Calculated properties

## monoclinic Ag2Al8PtRu (space group C2, No. 5)
PBE results
mean bond length between the Ag site and its 10 nearest neighbours: 2.676 Å

## monoclinic Ag (space group C2/m, No. 12)
PBE results
mean bond length between the Ag site and its 10 nearest neighbours: 2.930 Å

## tetragonal AgCo2 (space group I4/mcm, No. 140), on the lattice of Co2Cu
PBEsol results
mean bond length between the Ag site and its 10 nearest neighbours: 2.397 Å